DFT results

| crystal | symmetry | method | remark | ω_max(Γ) [cm^-1] |
|---|---|---|---|---|
| SrMgDySbO6 | F-43m | SevenNet-0 (machine-learned potential) | without LO-TO splitting | 827 |